Calculations on melt-quenched amorphous Se-As (6 at.% As, balance Se) with r2SCAN+rVV10 (remark: a learned potential made the glass; this method failed its lab check; its conductivities tend to be low) yield an Allen–Feldman κ at 600 K of 0.138 W/mK.

Calculations on melt-quenched amorphous titanium hafnium bismuth oxide (Ti0.81Hf0.11Bi0.08O1.96) with r2SCAN+rVV10 (remark: a learned potential made the glass; this method failed its lab check; its conductivities tend to be low) yield an Allen–Feldman κ at 100 K of 0.440 W/mK, an Allen–Feldman κ at 150 K of 0.662 W/mK, an Allen–Feldman κ at 200 K of 0.828 W/mK, an Allen–Feldman κ at 250 K of 0.947 W/mK, an Allen–Feldman κ at 400 K of 1.14 W/mK and an Allen–Feldman κ at 500 K of 1.20 W/mK.

Calculations on melt-quenched amorphous SiLaAlON (19 at.% Si, 15.3 at.% La, 3 at.% Al, 57 at.% O and 5.6 at.% N) with a learned potential yield a mass per unit volume of 4.290 g/cm^3, an atom density of 69.219 atoms/nm³ and an average cation coordination number of 5.345.

Calculations on melt-quenched amorphous SiAlON (34.3 at.% Si, 3.4 at.% Al, 39.9 at.% O and 22.4 at.% N) with a learned potential yield a mass per unit volume of 2.613 g/cm^3, an atom density of 78.420 atoms/nm³ and an average cation coordination number of 3.997.

With r2SCAN+rVV10, we obtain for melt-quenched amorphous SiB0.312C1.812 (mass density 2.629 g cm⁻³) (remark: a learned potential made the glass) a harmonic lattice specific heat CV at 500 K of 1.11 J/g·K and a harmonic lattice specific heat CV at 600 K of 1.20 J/g·K.

With r2SCAN+rVV10, we obtain for melt-quenched amorphous lanthanum barium oxide (Ba/(La+Ba) = 0.34) (remark: a learned potential made the glass) a mass per unit volume of 5.76 g/cm^3.

With r2SCAN+rVV10, we obtain for amorphous B51Mg26Si13Ca10 oxide (remark: a learned potential made the glass) a glass-limit thermal conductivity at 300 K from Cahill's formula of 1.2 W/mK, a Cahill-Pohl minimum thermal conductivity at high temperature of 1.4 W/mK, a longitudinal acoustic velocity of 6.17 km/s and a transverse sound speed cT of 3.24 km/s.

Calculations on melt-quenched amorphous Se-Ga-In (13 at.% Ga and 8 at.% In, balance Se) with r2SCAN+rVV10 (remark: a learned potential made the glass; this method failed its lab check; its conductivities tend to be low) yield an Allen–Feldman κ at 100 K of 0.140 W/mK, an Allen–Feldman κ at 150 K of 0.148 W/mK, an Allen–Feldman κ at 200 K of 0.151 W/mK, an Allen–Feldman κ at 250 K of 0.153 W/mK, an Allen–Feldman κ at 400 K of 0.155 W/mK and an Allen–Feldman κ at 500 K of 0.156 W/mK.